First-principles data

r2SCAN+rVV10 run on ZrB12(110) (Fm-3m)/Te(10-10) (P3121) interface finished: shortest distance across = 2.20 Å, interface dipole = 0.24 eV
r2SCAN+rVV10 run on Ni(110) (Fm-3m)/MnSb(10-10) (P63/mmc) interface finished: work of separation = 2.89 J/m², shortest distance across = 2.49 Å, contact potential = -0.09 eV
r2SCAN+rVV10 with HSE06 band edges run on Fm-3m PbS(111) on R-3 ZnGeO3(0001) finished: valence offset (film less substrate) = 2.90 eV
HSE06+SOC run on SiGe (9.375% Ge)/SiGe (81.25% Ge) heterostructure, pseudomorphic on Si0.5Ge0.5(001) finished: electron barrier from the first layer into the second = 0.539 eV, hole barrier from the first layer into the second = -0.546 eV, theoretical first layer's gap = 0.819 eV, theoretical second layer's gap = 0.812 eV
HSE06+SOC run on InAs/Al0.3125Ga0.6875As0.0625Sb0.9375 heterostructure, pseudomorphic on InAs(001) finished: electron barrier from the first layer into the second = 1.122 eV, hole barrier from the first layer into the second = -0.447 eV, theoretical first layer's gap = 0.300 eV, theoretical second layer's gap = 0.975 eV
r2SCAN run on crystalline Pt3Ta on an amorphous ZrO2 substrate (remark: a learned potential made the glass) finished: work function of the parted electrode = 4.814 eV, unrelaxed work of separation = 3.206 J/m²
r2SCAN run on S in Ag at 500 K finished: free energy of segregation to grain boundaries = -0.504 eV, segregation energy at the deepest site = -0.754 eV, volume added per dissolved atom = 1.370 Å³
r2SCAN run on Ta3Pd on amorphous ZrO2 (remark: a learned potential made the glass; this method failed a lab check: effective work function on HfO₂) finished: effective work function = 3.959 eV